crystal & functional & remark & calculated insulator band gap [eV] \\
\hline
amorphous Y0.7Al0.3O1.09N0.27 on GaSb & dielectric-dependent PBE0 & a learned potential made the glass; this method failed its lab check & 4.461 \\
amorphous Mg0.9Hf0.1O1.1 on Ge & dielectric-dependent PBE0 & a learned potential made the glass; this method failed its lab check & 5.854 \\
amorphous Sc0.9Hf0.1O1.55/Si interface & dielectric-dependent PBE0 & a learned potential made the glass; this method failed its lab check & 5.847 \\
amorphous Al0.7Si0.3O1.65/Si interface & dielectric-dependent PBE0 & a learned potential made the glass; this method failed its lab check & 7.867 \\